* Ga2CS in R3m, (11-20) surface, 8.8 Å film: HSE06@PBE calculated smallest direct gap 1.480 eV